KBaPO4 (space group Pnma, no. 62); r2SCAN meta-GGA; computed band gap Eg 5.91 eV
iridarsenite (IrAs2); HSE06 + SOC; electrical conductivity per relaxation time σ/τ of the undoped material in its most conductive direction at 600 K 4.8e-05 ×10¹⁸ per Ω m s; electrical conductivity per relaxation time σ/τ of the undoped material in its most conductive direction at 900 K 0.0065 ×10¹⁸ per Ω m s; undoped σ/τ along the second-best conducting axis at 600 K 3.6e-05 ×10¹⁸ per Ω m s; undoped σ/τ along the second-best conducting axis at 900 K 0.0050 ×10¹⁸ per Ω m s; undoped conductivity-to-relaxation-time ratio in the third most conductive principal direction at 600 K 2.7e-05 ×10¹⁸ per Ω m s; undoped conductivity-to-relaxation-time ratio in the third most conductive principal direction at 900 K 0.0042 ×10¹⁸ per Ω m s
ZnC8O4F4·4H2O (space group P-1); r2SCAN and r2SCAN+rVV10; ion-clamped dielectric constant 2.63; ionic part of the relative permittivity 2.02; optical index n 1.62; linear birefringence 0.278; sub-bandgap reflectance 0.056; electronic part of the polarisability (αel) 22.5 Å³ per formula unit
h-YInO3, T/K = 600; r2SCAN meta-GGA; phonon thermal conductivity (κph) 6.0 W/(m·K); lattice contribution to thermal conductivity in the isotopically pure limit 6.1 W/(m·K); phonon thermal conductivity κph in grains of size 100 nm 4.0 W/(m·K); phonon thermal diffusivity Dph 2.2 mm²/s; volumetric specific heat at constant volume 2.78 MJ/(m³ K); anharmonic linewidth/frequency (heat-capacity-weighted, %) 4.0
SrGeOSe2 (space group P212121), electrons; HSE06 + SOC; thermopower at 900 K for a doping level of 1e+18 cm⁻³ -507 uV/K; thermopower at 900 K for a doping level of 1e+19 cm⁻³ -312 uV/K; thermopower at 900 K for a doping level of 1e+20 cm⁻³ -147 uV/K; thermopower at 900 K for a doping level of 1e+21 cm⁻³ -82 uV/K
Ruddlesden-Popper Ba2SnO4 (space group I4/mmm), at 600 K; r2SCAN meta-GGA; phonon frequency below which 50% of the heat is carried 55 cm-1; phonon frequency below which 90% of the heat is carried 291 cm-1
ScGeTaO6 (space group P4_2nm, no. 102); r2SCAN meta-GGA (remark: signs depend on the cell's orientation); piezoelectric coefficient d15 6.5 pC/N; piezoelectric coefficient d31 1.5 pC/N; piezoelectric coefficient d33 -0.4 pC/N
CaAgAlF6 (space group P-31c); r2SCAN meta-GGA (remark: has imaginary modes); maximum imaginary frequency in the phonon spectrum (given as negative) -29 cm-1; phonon cutoff frequency 663 cm-1; highest zone-centre LO frequency 663 cm-1
KNOF2 (space group Pnma), electrons; r2SCAN + SOC (remark: The electrons are so heavy that they may hop rather than move in bands, which the calculation assumes); thermopower at 300 K for a doping level of 1e+18 cm⁻³ -747 uV/K; thermopower at 300 K for a doping level of 1e+19 cm⁻³ -549 uV/K; thermopower at 300 K for a doping level of 1e+20 cm⁻³ -352 uV/K; thermopower at 300 K for a doping level of 1e+21 cm⁻³ -162 uV/K
tungstenite (WS2) (space group P6_3/mmc, no. 194), hole transport; r2SCAN + SOC (remark: The undoped crystal's own electrons and holes change the coefficient by 10 μV/K or more up to 10¹⁸ per cm³ at 900 K, and the second set's often at heavier doping and lower temperature too. Those values hang on the gap, and on giving electrons and holes the same relaxation time. r2SCAN usually makes a gap too narrow. HSE06 gives these bands a gap of 1.60 eV); thermopower at 600 K for a doping level of 1e+18 cm⁻³ 533 uV/K; thermopower at 600 K for a doping level of 1e+19 cm⁻³ 337 uV/K; thermopower at 600 K for a doping level of 1e+20 cm⁻³ 158 uV/K; thermopower at 600 K for a doping level of 1e+21 cm⁻³ 59 uV/K
LaCoTeO6 (space group P312, no. 149); r2SCAN+U; maximum squared thickness-shear coupling factor 3.1 %; thin-film piezo coefficient e31f (max.) 0.76 C/m²; largest energy harvesting figure of merit e31,f²/ε 4.7 GPa
Sn4Se3S (space group Pm, no. 6); r2SCAN+rVV10 and r2SCAN; vibrational frequency with the highest IR intensity 122 cm-1; infrared intensity IIR of the strongest IR-active phonon 1051 km/mol; sum of IR intensities 3873 km/mol; highest LO frequency of the IR-active modes 272 cm-1
BaFe2(P2O7)2 (space group P-1, no. 2); r2SCAN+U; mean phonon frequency ⟨ω⟩ for Ba atoms 85 cm-1; mean phonon frequency ⟨ω⟩ for Fe atoms 255 cm-1; mean phonon frequency ⟨ω⟩ for P atoms 642 cm-1; mean phonon frequency ⟨ω⟩ for O atoms 521 cm-1
silver zinc gallium telluride (AgZnGaTe3) (space group Cm, no. 8), CB electrons; HSE06 + SOC; thermopower at 300 K for a doping level of 1e+18 cm⁻³ -240 uV/K; thermopower at 300 K for a doping level of 1e+19 cm⁻³ -128 uV/K; thermopower at 300 K for a doping level of 1e+20 cm⁻³ -68 uV/K
lanthanum rhodium silicide (LaRh2Si2) (space group I4/mmm, no. 139); r2SCAN meta-GGA; average on-site force constant of La 115 N/m; average on-site force constant of Rh 205 N/m; average on-site force constant of Si 156 N/m
bismuth magnesium telluride (Bi2MgTe4) (space group R-3m, no. 166); r2SCAN+rVV10 and r2SCAN; vibrational frequency with the highest IR intensity 172 cm-1; infrared intensity IIR of the strongest IR-active phonon 986 km/mol; sum of IR intensities 3177 km/mol; highest LO frequency of the IR-active modes 238 cm-1
cobalt vanadium sulfide (CoV2S4) (space group C2/m, no. 12); r2SCAN meta-GGA; axial strain εa (%) at a volume strain of 1% 0.43; axial strain εb (%) at a volume strain of 1% 0.29; percentage change in lattice constant c for a volume change of 1% 0.28
SbB3O6 (space group C2, no. 5); r2SCAN meta-GGA; Fröhlich-model mass m* of valence-band holes 3.1 m₀; Fröhlich effective mass for electrons 0.92 m₀
RbKNa2S2 (space group P4mm); r2SCAN+rVV10; square root of the c-axis mean-square displacement (MSD) of Rb at 298 K 0.137 angstrom; root mean square atomic displacement (Rb, ⊥ c, 298 K) 0.144 angstrom; square root of the c-axis mean-square displacement (MSD) of K at 298 K 0.151 angstrom; root mean square atomic displacement (K, ⊥ c, 298 K) 0.170 angstrom; square root of the c-axis mean-square displacement (MSD) of Na at 298 K 0.140 angstrom; root mean square atomic displacement (Na, ⊥ c, 298 K) 0.127 angstrom
Ca2Mn(PO4)2·2H2O (space group P-1, no. 2); r2SCAN+U and HSE06; vibrational frequency with the highest IR intensity 3068 cm-1; infrared intensity IIR of the strongest IR-active phonon 4611 km/mol; sum of IR intensities 17942 km/mol; highest LO frequency of the IR-active modes 3295 cm-1
SrVTeO6 (space group P-31c); r2SCAN and HSE06; ion-clamped dielectric constant 3.66; ionic part of the relative permittivity 8.19; optical index n 1.91; linear birefringence 0.292; sub-bandgap reflectance 0.098; electronic part of the polarisability (αel) 13.9 Å³ per formula unit
Ba(SCN)Cl (space group P2_1/m, no. 11), T/K = 300; r2SCAN meta-GGA; heat-carrier mean free path (median) 15 nm; median velocity of the phonons responsible for heat conduction 2.0 km s⁻¹; median relaxation time of heat-carrying phonons 6.7 ps
MgAlBO4 (space group Pnma, no. 62); r2SCAN meta-GGA; vibrational frequency with the highest IR intensity 922 cm-1; infrared intensity IIR of the strongest IR-active phonon 857 km/mol; sum of IR intensities 5291 km/mol; highest LO frequency of the IR-active modes 1223 cm-1
GaPOS3 (space group P1, no. 1); r2SCAN meta-GGA; powder SHG coefficient 13.8 pm/V; d_max for E(2ω) ∥ E(ω) 28.9 pm/V; Miller's ratio 0.347 pm/V